{"formula": "SiO2/Si(001) stack (structure 2)", "case": "interstitial H (charge +1; 1.9 Å into the Si from the interface; nearest its centre are H at 0.0 Å, Si at 1.6 Å and Si at 1.7 Å) in a stack", "xc": "PBEsol on HSE06 geometries", "remark": "atoms' shifts narrowly missed their lab check; one small model of the interface", "defect-induced Si 2p core-level binding-energy shift without final-state effects, for an individual atom 3.2 Å from the defect centre [eV]": 0.47, "defect-induced Si 2p core-level binding-energy shift without final-state effects, for an individual atom 3.3 Å from the defect centre [eV]": 0.38, "defect-induced O 1s core-level binding-energy shift without final-state effects, for an individual atom 3.3 Å from the defect centre [eV]": 0.40, "defect-induced Si 2p core-level binding-energy shift without final-state effects, for an individual atom 3.4 Å from the defect centre [eV]": 0.57, "initial-state ΔBE(Si 2p) due to the defect (avg. of 2 atoms, 3.6 Å from defect center) [eV]": 0.39, "defect-induced Si 2p core-level binding-energy shift without final-state effects, for an individual atom 3.7 Å from the defect centre [eV]": 0.50}
{"formula": "one Fe atom on a free-standing 1H-MoSe2 sheet with an isolated Mo vacancy", "xc": "RPBE on r2SCAN+rVV10 geometries", "remark": "the same calculation in r2SCAN+rVV10 missed its lab check", "binding energy at the global-minimum site with respect to the free atom, positive if bound [eV]": 7.55, "energy of the lowest-energy site referenced to the adatom on the pristine sheet [eV]": -6.38}
{"formula": "amorphous Al2O3 surface with an OH density of 7.2 nm⁻²", "case": "B2H6 adsorbed, 1.11 nm² supercell", "xc": "HSE06-D3(BJ)//r2SCAN+rVV10", "remark": "not checked against measurements; includes a surface proton's move; one patch of a glass that a learned potential made; the slab has a lower form", "energy change on adsorption of the intact molecule (negative if bound) [eV]": -0.57}
{"formula": "cyclo[C(CH)CCHCHCH]* on Si-terminated IrSi(011) (lattice axes b < a < c)", "xc": "RPBE//rev-vdW-DF2", "remark": "the same calculation in rev-vdW-DF2 missed its lab check", "formation energy referenced to gas-phase CH4 and H2 [eV]": 8.48}
{"formula": "CuAl2", "sg": "I4/mcm", "case": "Mg on Al's site", "xc": "r2SCAN + defect scattering theory", "remark": "not checked against measurements", "Tr(Δρ_0)/(3c) (c → 0) [μΩ cm per at.%]": 2.46, "a-axis residual resistivity per atomic percent in the dilute limit [μΩ cm per at.%]": 2.54, "c-axis residual resistivity per atomic percent in the dilute limit [μΩ cm per at.%]": 2.32}
{"formula": "silicon (001)-2x1 passivated with chlorine except at the sites involved", "case": "reaction SnH4(g) → SnH3* + H* (dissociative adsorption) at the two atoms of one dimer (bare Si and bare Si), 2.36 nm² supercell", "xc": "rev-vdW-DF2//r2SCAN+rVV10", "remark": "not checked against measurements", "initial-state adsorption energy ΔE_ads (negative if energetically favourable) [eV]": -0.86, "relative energy of the product (non-interacting reactants taken as zero) [eV]": -2.52}
{"formula": "gallium monoarsenide", "sg": "#216", "case": "intrinsic SF on (111), ε_⊥ = +3% (tension positive), energies as enthalpies at the resulting constant normal stress, period 47 Å", "xc": "DFT (r2SCAN)", "remark": "not checked against measurements; a shift away from the gap comes only from the repetition", "calculated narrowing of the energy gap E_g [eV]": 0.010, "valence band maximum relative to that of the perfect crystal [eV]": 0.018, "CBM shift relative to the perfect crystal [eV]": 0.008}
{"formula": "amorphous InGaZnO4 with 6.9 OH per nm²", "case": "reaction HfCl4 → HfCl3* + Cl* at a full inhibitor layer of butanethiol (bound by BuSH + OH* → C4H9S* + H2O; 5.2 per nm²), less one molecule per cell,, 1.16 nm² cell, gas at 10 Pa", "xc": "transition-state theory on rev-vdW-DF2//r2SCAN+rVV10", "remark": "not checked against measurements; from a constrained structure, not a true saddle; one patch of a glass that a learned potential made; the slab has a lower form; the top may be a constrained point on the way into the layer; with estimated vibrations", "log10(net TOF / s⁻¹) at 150 °C, without competing reactions": 0.1, "log10(net TOF / s⁻¹) at 250 °C, without competing reactions": -0.1, "log10(net TOF / s⁻¹) at 350 °C, without competing reactions": -1.2}
{"formula": "N diffusion along the Σ5 (210)[001] symmetric tilt grain boundary in fcc Rh", "xc": "DFT (PBEsol)", "remark": "the same calculation in r2SCAN missed its lab check", "solute segregation energy from the preferred site in bulk rhodium (negative for binding) [eV]": -1.23}
{"formula": "Ge dangling bond (backed by three O) with added H near the interface of nitrided GeO2 on Ge(001)", "case": "d_int = 5.1 Å (in a-GeO2, from interface #1)", "xc": "hybrid DFT (HSE06)", "remark": "one site in one model; the defect moves or rebonds away from this site; a lower structure may be missing; not checked against measurements", "energy of the passivation reaction with respect to free H2 molecules, for a Fermi level at the center of the Ge bandgap (negative values exothermic) [eV]": -1.27}
{"formula": "intermediate of the gas-phase reaction Si(OCH3)3(CH2CH2CH3) + Si(NH2)4 → Si(NH2)(OCH3)2(CH2CH2CH3) + Si(NH2)3(OCH3)", "case": "singlet, with both the old and the new bonds; second reactant: a molecular model of an amino group; surface modeled: silicon nitride", "xc": "ωB97M-V//ωB97X-D3(BJ)", "remark": "not checked against measurements", "ΔH_298 with respect to the isolated reactants [kJ/mol]": 41.7}
{"formula": "SiF2I on Co/Si-terminated CoSi(100)", "xc": "rev-vdW-DF2", "net QTAIM charge on the adsorbate [e]": -0.11, "ΔΦ_ads at an area of 1.17 nm² per adsorbate [eV]": 0.52, "highest harmonic vibrational frequency of the adsorbate [1/cm]": 838}